DFT (r2SCAN) run on ScNi12 [No. 139] finished: Sc 3d partial density of states at the Fermi level per eV per Sc atom = 0.28, Ni 3d partial density of states at the Fermi level per eV per Ni atom = 1.39
DFT (r2SCAN) run on ScTaRh6 [No. 225] finished: Sc 3d partial density of states at the Fermi level per eV per Sc atom = 0.16, Ta 5d partial density of states at the Fermi level per eV per Ta atom = 0.31, Rh 4d partial density of states at the Fermi level per eV per Rh atom = 0.59
DFT (r2SCAN) run on Fe2PtAu [No. 47] finished: Fe 3d partial density of states at the Fermi level per eV per Fe atom = 0.61, Pt 5d partial density of states at the Fermi level per eV per Pt atom = 0.17, Au 5d partial density of states at the Fermi level per eV per Au atom = 0.12
DFT (r2SCAN) run on Ni7ZnAs2 [I4/mmm] finished: Ni 3d partial density of states at the Fermi level per eV per Ni atom = 0.51, Zn 3d partial density of states at the Fermi level per eV per Zn atom = 0.020, As 4s partial density of states at the Fermi level per eV per As atom = 0.037, As 4p partial density of states at the Fermi level per eV per As atom = 0.32
r²SCAN+rVV10 run on HgPo [Fm-3m] finished: Hg 5d partial density of states at the Fermi level per eV per Hg atom = 0.064, Po 6p partial density of states at the Fermi level per eV per Po atom = 0.96
DFT (r2SCAN) run on Ca6Cu2Al [No. 71] finished: Ca 3d partial density of states at the Fermi level per eV per Ca atom = 0.56, Cu 3d partial density of states at the Fermi level per eV per Cu atom = 0.053, Al 3p partial density of states at the Fermi level per eV per Al atom = 0.93
DFT (r2SCAN) run on Hf12TiN7 [No. 148] finished: Hf 5d partial density of states at the Fermi level per eV per Hf atom = 0.76, Ti 3d partial density of states at the Fermi level per eV per Ti atom = 0.45, N 2p partial density of states at the Fermi level per eV per N atom = 0.098
DFT (r2SCAN) run on Ca2Ni2Al [No. 15] finished: Ca 3d partial density of states at the Fermi level per eV per Ca atom = 0.23, Ni 3d partial density of states at the Fermi level per eV per Ni atom = 0.35, Al 3p partial density of states at the Fermi level per eV per Al atom = 0.73